Simulation summary

Within r2SCAN+rVV10, a short-circuited VN(111)/Ga<sub>0.67</sub>Sc<sub>0.33</sub>N(0001)/VN(111) capacitor with a wurtzite film and V-terminated electrodes (8 cation monolayers, zigzag cation ordering, rock-salt VN electrodes strained to the film's in-plane lattice, single-domain, planes counted in the direction of P) (remark: not checked against measurements; an interface reacted) is found to have an out-of-plane polar cation–anion displacement in cation layer 7 of 0.62 angstrom and an out-of-plane polar cation–anion displacement in cation layer 8 of -1.29 angstrom.